Simulation summary

At the r²SCAN ΔSCF on r²SCAN+rVV10 geometries level, a surface Hf atom (bonded to 6 O, and to F of the adsorbate; 1.1 Å below the adsorbate-free surface's top heavy atom) beside intact adsorbed HF on hydroxylated monoclinic HfO2 (001) facet with 7.6 μ-OH groups per nm² (coverage 0.95 per nm²) (remark: its lab check passed, but had no case like this; at best metastable, as a reacted form is lower; less sure for a transition metal in a compound) shows a core-level Hf 4f7/2 binding-energy shift (relative to the substrate's own line) of 0.22 eV, an initial-state part of the Hf 4f7/2 shift (relative to the substrate's own line) of -0.03 eV and a final-state (screening) part of the Hf 4f7/2 shift (relative to the substrate's own line) of 0.25 eV.